Calculated properties

amorphous SiO2 with 4.1 OH per nm², reaction O-H* + MoOF4 → O-MoF4(OH)*, 1.45 nm² cell, gas at 10 Pa; transition-state theory on rev-vdW-DF2//r²SCAN+rVV10 (remark: this method missed its lab check on sticking probabilities; one patch of a glass that a learned potential made; the slab has a lower form; with estimated vibrations); log10 of the rate constant of the reaction from the adsorbed state in s⁻¹ (250 °C): 7.2